Calculated properties

* NaH (Fm-3m): GGA-PBE bulk modulus B_0 24 GPa [experiment: bulk modulus 19 GPa (NaCl)]
* MgCdSSe (P3m1), (11-20) surface, 6.3 Å thick layer: HSE06@PBE E_vac − E_CBM 3.50 eV
* HgZn2Se3 (Imm2), (100) surface, 8.2 Å thick layer: PBE+D3(BJ) calculated E_g (direct) 1.337 eV
* ordered Hf0.5Ti0.5O2, slab model of the (100) surface, film thickness ~8 Å: GGA-PBE ionization energy 6.83 eV
* CaLaCd2 (Fm-3m): PBE+D4 electronic density of states near the Fermi level (within about 0.2 eV) 0.690 states/eV per atom, mean Fermi speed 4.722 10⁵ m/s
* Au, (110) surface, 4.3 Å thick layer: PW91 (remark: doubtful: it includes the strain energy of another functional's geometry) γ_surf 0.92 J/m^2 [experiment: Au (Fm-3m): mean surface energy 1.4 J/m² (solid-vapor)]
* Li4Rh2HgSi (R3m), In_Si defect, site fraction 1/4: LDA electronic density of states near the Fermi level (within about 0.4 eV) 0.365 states/eV per atom
* NiCu2 (Fmmm): r2SCAN+rVV10 calculated E_g 0.00 eV